First-principles data

According to WC, NaCaYF6 in P3 has a me* of 0.58 m_e. According to r²SCAN, Na3ScO3 in Pm-3m has a me* of 0.45 m_e. According to HISS+SOC, K2Li4PSb in Pmm2 has a me* of 0.31 m_e. According to TM, BaCaZnTe3 in Cmcm has a me* of 0.37 m_e. According to r²SCAN, Ba3HfZrSnO9 in P3m1 has a me* of 0.83 m_e. At the r²SCAN level, AgNa2YCl6 in R3 shows a me* of 1.03 m_e. At the PBEsol level, SnPtO4 in P2/m shows a me* of 3.43 m_e. At the r²SCAN level, Lu3Cu2AgO6 in C2/m shows a me* of 0.63 m_e. At the r²SCAN+D3(BJ) level, ordered Ga0.8Al0.2N in R3m shows a me* of 0.20 m_e. At the LDA level, CuAlSTe in I212121 shows a me* of 0.19 m_e. According to TASK, B2AlInPAs3 in Cm has a me* of 0.15 m_e. At the HSE06 level, Ga2TaNbO8 in P2 shows a me* of 1.01 m_e.